First-principles data

r2SCAN meta-GGA run on Nb3IrN (Cmcm) finished: reflectivity (450 nm) = 55 %, reflectivity (550 nm) = 56 %, reflectivity (633 nm) = 59 %, reflectivity (650 nm) = 59 %
r2SCAN meta-GGA run on Hf2Pd4In3 (P-3m1, no. 164) finished: ε′(633 nm) = 1.6, imaginary relative permittivity (2nk) at 633 nm = 14